{"formula": "Rb3Mg2US6", "sg": "C2/m, #12", "xc": "r2SCAN+rVV10", "conduction-band effective mass [mₑ]": 6.40}
{"formula": "C12H6O4S2", "sg": "P2_1/c, #14", "xc": "r2SCAN+rVV10", "conduction-band effective mass [mₑ]": 1.50}
{"formula": "C10H14BrN3O2", "sg": "Cc, #9", "xc": "r2SCAN+rVV10", "conduction-band effective mass [mₑ]": 6.20}
{"formula": "Rb3AuGe4", "sg": "Pmmn", "xc": "r2SCAN meta-GGA", "conduction-band effective mass [mₑ]": 0.58}
{"formula": "LiCuMnO4", "sg": "Imma, #74", "xc": "r2SCAN+U", "conduction-band effective mass [mₑ]": 0.77}
{"formula": "C17H19NO2", "sg": "P21", "xc": "r2SCAN+rVV10", "conduction-band effective mass [mₑ]": 5.90}
{"formula": "indium(II) sulfide", "sg": "C2/m, #12", "xc": "r2SCAN+rVV10", "conduction-band effective mass [mₑ]": 0.32, "lab value": "InS (orthorhombic, Pnnm): electron mass 0.4 m_e"}
{"formula": "Li2Mg3PaSe6", "sg": "C2/m, #12", "xc": "r2SCAN meta-GGA", "conduction-band effective mass [mₑ]": 5.60}
{"formula": "NdYCl3", "sg": "C2/m, #12", "xc": "r2SCAN+rVV10", "conduction-band effective mass [mₑ]": 1.80}
{"formula": "K4Cd2SnGe", "sg": "Amm2", "xc": "r2SCAN meta-GGA", "conduction-band effective mass [mₑ]": 0.54}
{"formula": "Al2Ge2O7", "sg": "C2/c, #15", "xc": "r2SCAN meta-GGA", "conduction-band effective mass [mₑ]": 0.41}
{"formula": "Sr2B5O9(OH)·H2O", "sg": "P1", "xc": "r2SCAN meta-GGA", "conduction-band effective mass [mₑ]": 0.61}